Formula	Symmetry	Case	Theory	Result
MgMnGe	-	(001)-cut slab, about 13 Å thick	r²SCAN	largest local magnetic moment (spin contribution) 2.783 μB
Y2BiO2	I4/mmm	(101) slab, 3.7 Å film	r²SCAN	work function Φ 3.52 eV
InGa2Al2Sb5	R3m	(11-20) slab, 4.5 Å film	GGA-PBE	calculated direct gap E_g,dir 1.339 eV
CdFeO2	R-3m	neutral O vacancy, 28-atom cell	GGA-PBE	density of states N(E) averaged over approximately E_F ± 0.4 eV 0.475 states/eV per atom; spin polarization near the Fermi level -91.11 %; net spin magnetization integrated over the cell 28 μB; largest local magnetic moment (spin contribution) 3.719 μB
TiMoN	I41md	(110) slab, 7.4 Å film	GGA-PBE	work function Φ 3.48 eV
zinc blende BAs	-	(110) slab, 15.2 Å film	LDA	valence band maximum below the vacuum level 5.33 eV
HfZrO4	P21/c	(001) slab, 8.0 Å film	HSE03	valence band maximum below the vacuum level 7.24 eV
Ga3SbAs2	P3m1	-	r2SCAN0	calculated width of the largest electronic gap close to E_F 1.056 eV; calculated HOMO-LUMO gap 1.056 eV
MgCd5O6	P31m	-	HSE06@PBE	calculated bandgap 1.50 eV
Nb2CO	P-6m2	(11-20) surface, 9.0 Å film	GGA-PBE	density of states N(E) averaged over approximately E_F ± 0.2 eV 0.645 states/eV per atom
NaSbSSe	R3m	(11-20) slab, 4.1 Å film	GGA-PBE	valence band maximum below the vacuum level 4.72 eV
Bi2Sb2S3Te3	Cm	isolated sheet, 2 layers	PET-OMat-S+D3(BJ) (machine-learned potential)	cleaving energy 0.37 J/m2